Calculated properties

At the r²SCAN level, TiNiCuAl (F-43m) shows an average volume per atom of 12.9 Å^3/atom.